- rhombohedral I1 K1 O3 [R3c]: r2SCAN meta-GGA unit-cell parameter a 6.289 angstrom, lattice parameter c 15.57 angstrom
- Zr3S2Te4 [P3m1], Hf substituting for Zr (site 2 of 3), 1 in 12: r²SCAN+D3(BJ) unit-cell parameter a 3.874 angstrom, lattice parameter c 19.47 angstrom, average distance from the impurity site to the 6 nearest atoms 2.865 angstrom, volumetric strain based on volume per atom 0.007 %
- cubic Co2 Cu1 Nb1 [Fm-3m]: r2SCAN meta-GGA unit-cell parameter a 5.798 angstrom
- tetragonal Al5 Ni1 Ru4 [P4/mmm], point defect Cu_Ni, 1 out of 4: r2SCAN meta-GGA unit-cell parameter a 2.988 angstrom, lattice parameter c 14.62 angstrom, average distance from the impurity site to the 14 nearest atoms 2.733 angstrom, volumetric strain based on volume per atom 0.435 %
- In4N2AsSb [Pmm2], Te substituting for As, 1 in 4: r2SCAN meta-GGA unit-cell parameter a 3.904 angstrom, unit-cell parameter b 8.082 angstrom, lattice parameter c 5.832 angstrom, average distance from the impurity site to the 4 nearest atoms 2.816 angstrom, volumetric strain based on volume per atom 1.989 %
- GeSiCSn [Pmc21], Bi substituting for Sn, 1 in 8: r2SCAN meta-GGA unit-cell parameter a 3.776 angstrom, unit-cell parameter b 6.542 angstrom, lattice parameter c 5.966 angstrom, average distance from the impurity site to the 2 nearest atoms 2.445 angstrom, volumetric strain based on volume per atom 1.607 %
- mitrofanovite Pt3Te4, point defect Se_Te (site 2 of 2), 1 out of 16: r²SCAN+D3(BJ) unit-cell parameter a 3.977 angstrom, lattice parameter c 35.84 angstrom, average distance from the impurity site to the 3 nearest atoms 2.583 angstrom, volumetric strain based on volume per atom -0.883 %
- cubic In1 Rh4 Se8 [F-43m]: r2SCAN meta-GGA unit-cell parameter a 10.60 angstrom, mass density 6.454 g/cm³, mean NN distance 2.496 angstrom, shortest interatomic distance 2.459 angstrom
- CdZn3Te4 [P-4m2], Bi substituting for Te (next to 2 Cd and 2 Zn), 1 in 16: r2SCAN meta-GGA unit-cell parameter a 4.366 angstrom, lattice parameter c 12.69 angstrom, average distance from the impurity site to the 4 nearest atoms 2.760 angstrom, volumetric strain based on volume per atom 0.268 %
- AuInBi [C2/m], As substituting for Bi, 1 in 8: r2SCAN meta-GGA unit-cell parameter a 7.887 angstrom, unit-cell parameter b 4.551 angstrom, lattice parameter c 9.088 angstrom, average distance from the impurity site to the 3 nearest atoms 2.742 angstrom, volumetric strain based on volume per atom -1.691 %
- rhombohedral Ni1 O3 Pt1 [R-3], point defect F_O, 1 out of 24: r2SCAN meta-GGA (remark: not the ground state) unit-cell parameter a 5.161 angstrom, lattice parameter c 13.75 angstrom, average distance from the impurity site to the 4 nearest atoms 2.192 angstrom, volumetric strain based on volume per atom 0.916 %
- cubic Fe4 Mn1 Sc1 [F-43m]: r2SCAN meta-GGA unit-cell parameter a 6.952 angstrom
- SiO2 [P1], Mg substituting for Si (site 2 of 4), 1 in 8: r2SCAN meta-GGA unit-cell parameter a 4.716 angstrom, unit-cell parameter b 6.983 angstrom, lattice parameter c 7.419 angstrom, average distance from the impurity site to the 4 nearest atoms 1.924 angstrom, volumetric strain based on volume per atom 1.004 %
- cubic Ni4 U1 Zn1 [F-43m], point defect Hf_U, 1 out of 4: r2SCAN meta-GGA unit-cell parameter a 6.762 angstrom, average distance from the impurity site to the 16 nearest atoms 2.813 angstrom, volumetric strain based on volume per atom -1.300 %
- 1T-TiS2, point defect Mo_Ti, 1 out of 9: r²SCAN+rVV10 unit-cell parameter a 3.396 angstrom, lattice parameter c 5.759 angstrom, average distance from the impurity site to the 6 nearest atoms 2.439 angstrom, volumetric strain based on volume per atom -0.537 %
- hexagonal Al5 Sn1 Sr5 [P-6m2]: r2SCAN meta-GGA unit-cell parameter a 5.830 angstrom, lattice parameter c 10.80 angstrom